Q: What does r2SCAN+rVV10 give for the (11-23) surface of La3BiS6 in R-3?
A: The E_surf is 0.67 J/m2.

Task: estimate the r²SCAN result for Ni7Al (111) in Fm-3m.
Answer: E_surf 2.07 J/m2

Task: estimate the r2SCAN+rVV10 result for ferroelectric SrBi2Nb2O9 (011) (remark: perhaps lowered by a distortion).
Answer: E_surf 1.22 J/m2

Q: What does r²SCAN give for the (10-11) surface of ZrN in P63/mmc?
A: The E_surf is 2.27 J/m2.

Q: What does r²SCAN give for Ba2FeO4 (011) in P21/c?
A: The E_surf is 0.68 J/m2.

Q: What does r²SCAN give for CaRh2O4 (201) in Pnma?
A: The E_surf is 1.87 J/m2.

Q: What does r2SCAN+rVV10 give for Ga5As3Te3 (011) in Pc?
A: The E_surf is 0.68 J/m2.

Task: estimate the LDA result for L21 Pd2HfIn (110).
Answer: E_surf 1.65 J/m2

Q: What does r²SCAN give for C15 TaV2 (110) in Fd-3m?
A: The E_surf is 2.90 J/m2.

Q: What does r²SCAN give for Sr4Nb25O40 (001) in P2/m?
A: The E_surf is 0.73 J/m2.

Q: What does r²SCAN give for LiY2AlO (101) in P4/mmm?
A: The E_surf is 1.37 J/m2.

Q: What does r2SCAN+rVV10 give for the (111) surface of Rb2Sb3Te6 in C2/m?
A: The E_surf is 0.25 J/m2.